DFT results

Within r2SCAN+rVV10, GeH3Cl (space group Cmc21) is found to have a shear modulus μ of 4.2 GPa, a Young's modulus of 10.8 GPa, a ν of 0.30, a mass density of 2.37 g/cc, a bulk modulus under hydrostatic loading of 8.8 GPa and a universal anisotropy index A^U of 0.64.
La2Pd3AuSn2 (space group P3m1) was studied in DFT-r2SCAN, where its shear modulus μ equals 29.2 GPa, its Young's modulus equals 78.4 GPa, its ν equals 0.35, its mass density equals 9.47 g/cc, its bulk modulus under hydrostatic loading equals 82.8 GPa and its universal anisotropy index A^U equals 0.19.
Within DFT-r2SCAN, Ti2VAlC (space group P4/mmm) is found to have a shear modulus μ of 108 GPa, a Young's modulus of 266 GPa, a ν of 0.23, a mass density of 4.43 g/cc, a bulk modulus under hydrostatic loading of 165 GPa and a universal anisotropy index A^U of 0.15.
Sc8SbAs3Te4 (space group R-3m) was studied in DFT-r2SCAN, where its shear modulus μ equals 48.3 GPa, its Young's modulus equals 119 GPa, its ν equals 0.23, its mass density equals 5.34 g/cc, its bulk modulus under hydrostatic loading equals 74.7 GPa and its universal anisotropy index A^U equals 0.50.
Within DFT-r2SCAN, CaScCu2Ge2 (space group P-3m1) is found to have a shear modulus μ of 50.4 GPa, a Young's modulus of 125 GPa, a ν of 0.24, a mass density of 5.44 g/cc, a bulk modulus under hydrostatic loading of 75.2 GPa and a universal anisotropy index A^U of 0.79.
TiFe4Pd (space group F-43m) was studied in DFT-r2SCAN, where its shear modulus μ equals 78.3 GPa, its Young's modulus equals 202 GPa, its ν equals 0.29, its mass density equals 7.95 g/cc, its bulk modulus under hydrostatic loading equals 159 GPa and its universal anisotropy index A^U equals 0.12.
YbPtSn (space group P-62m) was studied in DFT-r2SCAN, where its shear modulus μ equals 32.4 GPa, its Young's modulus equals 87.9 GPa, its ν equals 0.36, its mass density equals 12.5 g/cc, its bulk modulus under hydrostatic loading equals 99.7 GPa and its universal anisotropy index A^U equals 2.4.
Rb2NaRhF6 (space group Fm-3m) was studied in DFT-r2SCAN, where its shear modulus μ equals 27.8 GPa, its Young's modulus equals 70.1 GPa, its ν equals 0.26, its mass density equals 4.50 g/cc, its bulk modulus under hydrostatic loading equals 49.1 GPa and its universal anisotropy index A^U equals 0.23. Experimentally, Rb2NaRhF6 (Fm-3m) has a density of 4.42 g/cm³ (elpasolite, powder).